Computed values

Task: estimate the DFT-PBEsol result for CaH5KNa2 (space group Immm, no. 71) (remark: doubtful).
Answer: hole mass (harmonic mean over directions) 1.420 m_e

Task: estimate the HLE16 result for Br4Cl2NaTeTl (space group C2, no. 5).
Answer: hole mass (harmonic mean over directions) 1.710 m_e